Computed values

orthorhombic K₂AgZnCl₅ (space group Cmc2₁, No. 36) | r²SCAN+rVV10 | nearest neighbours (Zn–Cl): 2.25 Å | nearest neighbours (Ag–Cl): 2.57 Å | nearest neighbours (K–Cl): 3.03 Å
tetragonal Ca₂Au₃InAl₄ (space group P4̄m2, No. 115) | DFT (r2SCAN) | nearest neighbours (Au–Al): 2.48 Å | nearest neighbours (In–Al): 2.71 Å | nearest neighbours (Ca–Al): 3.30 Å
tetragonal CsRb₂Ga₉ (space group I4̄m2, No. 119) | DFT (r2SCAN) | nearest neighbours (Ga–Ga): 2.45 Å | nearest neighbours (Cs–Ga): 3.65 Å | nearest neighbours (Rb–Rb): 3.70 Å
trigonal RbAgTiCl₆ (space group P312, No. 149) | r²SCAN+rVV10 | nearest neighbours (Ti–Cl): 2.35 Å | nearest neighbours (Ag–Cl): 2.72 Å | nearest neighbours (Rb–Cl): 3.22 Å